We ran r²SCAN on TaSi3C4 (P3m1, #156) and found that its ΔE_f is -0.16 eV atom⁻¹.